BaAu2GeTe4 (space group I222), tin incorporated on the germanium sublattice (Sn(Ge)), 1 in 4; HSE06 hybrid DFT (remark: doubtful); theoretical widest gap near the Fermi level: 0.478 eV